DFT results

skutterudite P₃Rh, neutral P on the Rh site (P_Rh), 32-atom supercell; r²SCAN; density of states within about 0.4 eV of the Fermi level: 0.161 states/eV per atom
AgCuHfP₂ (Cm, No. 8); DFT-LDA; density of states within about 0.4 eV of the Fermi level: 0.153 states/eV per atom
LaNiSi₂ (R-3m, No. 166), (11-20) slab, 7.8-Å-thick slab; r²SCAN; work function: 3.56 eV
ZrCrGe (P-62m), (10-10) surface, 17.5 Å film; r²SCAN (remark: doubtful); work function: 3.77 eV